{"compound": "O₅Pb₂U", "space_group": "C2/c, monoclinic", "method": "DD-r2SCANH with spin-orbit coupling", "smallest vertical gap relative to the band gap E_g, both from DD-r2SCANH [eV]": 0.08}
{"compound": "AlCuHgTe₄Zn", "space_group": "I4̄, tetragonal", "method": "DD-r2SCANH with spin-orbit coupling", "smallest vertical gap relative to the band gap E_g, both from DD-r2SCANH [eV]": 0.00}
{"compound": "Al₃NbO₁₂P₂", "space_group": "C2, monoclinic", "method": "DD-r2SCANH with spin-orbit coupling", "smallest vertical gap relative to the band gap E_g, both from DD-r2SCANH [eV]": 0.02}
{"compound": "La₃N₁₁Si₆", "space_group": "P4bm, tetragonal", "method": "DD-r2SCANH with spin-orbit coupling", "smallest vertical gap relative to the band gap E_g, both from DD-r2SCANH [eV]": 0.00}
{"compound": "HgIn2GaSnP5", "space_group": "C2", "method": "DD-r2SCANH with spin-orbit coupling", "smallest vertical gap relative to the band gap E_g, both from DD-r2SCANH [eV]": 0.00}
{"compound": "F₆S", "space_group": "P3̄m1, trigonal", "method": "DD-r2SCANH", "smallest vertical gap relative to the band gap E_g, both from DD-r2SCANH [eV]": 0.00}
{"compound": "O₃Rb₂Ti", "space_group": "Cmce, orthorhombic", "method": "DD-r2SCANH with spin-orbit coupling", "smallest vertical gap relative to the band gap E_g, both from DD-r2SCANH [eV]": 0.02}
{"compound": "Li₂Mg₂SiSr₂Te₃", "space_group": "Pm, monoclinic", "method": "DD-r2SCANH with spin-orbit coupling", "smallest vertical gap relative to the band gap E_g, both from DD-r2SCANH [eV]": 0.06}
{"compound": "Al₄Cd₃Se₁₅Zn₇", "space_group": "P1, triclinic", "method": "DD-r2SCANH with spin-orbit coupling", "smallest vertical gap relative to the band gap E_g, both from DD-r2SCANH [eV]": 0.06}
{"compound": "LaCuTe2", "space_group": "P21/c", "method": "DD-r2SCANH with spin-orbit coupling", "smallest vertical gap relative to the band gap E_g, both from DD-r2SCANH [eV]": 0.00}
{"compound": "O₄TeZr", "space_group": "P2₁/c, monoclinic", "method": "DD-r2SCANH with spin-orbit coupling", "smallest vertical gap relative to the band gap E_g, both from DD-r2SCANH [eV]": 0.07}
{"compound": "Ba₁₀O₂₆P₆", "space_group": "P1̄, triclinic", "method": "DD-r2SCANH with spin-orbit coupling", "smallest vertical gap relative to the band gap E_g, both from DD-r2SCANH [eV]": 0.02}
{"compound": "K2ZnSb(SH)S3", "space_group": "P-1", "method": "DD-r2SCANH with spin-orbit coupling", "smallest vertical gap relative to the band gap E_g, both from DD-r2SCANH [eV]": 0.11}
{"compound": "ZnP2O6", "space_group": "C2/c", "method": "DD-r2SCANH with spin-orbit coupling", "smallest vertical gap relative to the band gap E_g, both from DD-r2SCANH [eV]": 0.00}
{"compound": "BeMoO₄", "space_group": "Pm3̄n, cubic", "method": "DD-r2SCANH with spin-orbit coupling", "smallest vertical gap relative to the band gap E_g, both from DD-r2SCANH [eV]": 0.00}
{"compound": "Li₃O₄Sb", "space_group": "P2/c, monoclinic", "method": "DD-r2SCANH with spin-orbit coupling", "smallest vertical gap relative to the band gap E_g, both from DD-r2SCANH [eV]": 0.14}
{"compound": "Al₂C₂Mg", "space_group": "P6₃mc, hexagonal", "method": "DD-r2SCANH", "smallest vertical gap relative to the band gap E_g, both from DD-r2SCANH [eV]": 0.89}
{"compound": "AsInTe₂Zn₂", "space_group": "Pmn2₁, orthorhombic", "method": "DD-r2SCANH with spin-orbit coupling", "smallest vertical gap relative to the band gap E_g, both from DD-r2SCANH [eV]": 0.00}
{"compound": "anglesite (O₄PbS)", "space_group": "Pnma, orthorhombic", "method": "DD-r2SCANH with spin-orbit coupling", "smallest vertical gap relative to the band gap E_g, both from DD-r2SCANH [eV]": 0.26}
{"compound": "I₂LuO₂Sm", "space_group": "P4mm, tetragonal", "method": "DD-r2SCANH", "remark": "4f levels left out", "smallest vertical gap relative to the band gap E_g, both from DD-r2SCANH [eV]": 0.39}
{"compound": "Na₂O₄SiZn", "space_group": "Pc, monoclinic", "method": "DD-r2SCANH with spin-orbit coupling", "smallest vertical gap relative to the band gap E_g, both from DD-r2SCANH [eV]": 0.20}
{"compound": "B₂BaFHO₈Si₂", "space_group": "P1, triclinic", "method": "DD-r2SCANH with spin-orbit coupling", "smallest vertical gap relative to the band gap E_g, both from DD-r2SCANH [eV]": 0.00}
{"compound": "Cs5As3O10", "space_group": "C2/c", "method": "DD-r2SCANH with spin-orbit coupling", "smallest vertical gap relative to the band gap E_g, both from DD-r2SCANH [eV]": 0.01}
{"compound": "Be₂ISb", "space_group": "Pna2₁, orthorhombic", "method": "DD-r2SCANH with spin-orbit coupling", "smallest vertical gap relative to the band gap E_g, both from DD-r2SCANH [eV]": 0.03}
{"compound": "O₄S₅ThY₂Zn₄", "space_group": "P4̄m2, tetragonal", "method": "DD-r2SCANH with spin-orbit coupling", "smallest vertical gap relative to the band gap E_g, both from DD-r2SCANH [eV]": 0.00}
{"compound": "K₃Po₃Si", "space_group": "C2/c, monoclinic", "method": "DD-r2SCANH with spin-orbit coupling", "smallest vertical gap relative to the band gap E_g, both from DD-r2SCANH [eV]": 0.08}
{"compound": "CuScS2", "space_group": "C2/m", "method": "DD-r2SCANH with spin-orbit coupling", "smallest vertical gap relative to the band gap E_g, both from DD-r2SCANH [eV]": 0.00}
{"compound": "B₄H₂N₄O₇Si₄", "space_group": "Pm, monoclinic", "method": "DD-r2SCANH", "smallest vertical gap relative to the band gap E_g, both from DD-r2SCANH [eV]": 0.44}
{"compound": "Al₃Sb₃Te₂Zn₂", "space_group": "C2, monoclinic", "method": "DD-r2SCANH with spin-orbit coupling", "smallest vertical gap relative to the band gap E_g, both from DD-r2SCANH [eV]": 0.19}
{"compound": "B₃KSi", "space_group": "R3̄m, rhombohedral", "method": "DD-r2SCANH", "smallest vertical gap relative to the band gap E_g, both from DD-r2SCANH [eV]": 0.05}
{"compound": "SrNb3F9", "space_group": "P-1", "method": "DD-r2SCANH with spin-orbit coupling", "smallest vertical gap relative to the band gap E_g, both from DD-r2SCANH [eV]": 0.00}
{"compound": "AcLuSe₃", "space_group": "Pnma, orthorhombic", "method": "DD-r2SCANH with spin-orbit coupling", "smallest vertical gap relative to the band gap E_g, both from DD-r2SCANH [eV]": 0.00}